First-principles data

Ni(i) migration in carborundum (4H, q = 0) was studied in RPA+ on HSE06's orbitals (remark: this method missed its lab check), where its migration energy within the (0 0 1) plane equals 1.85 eV.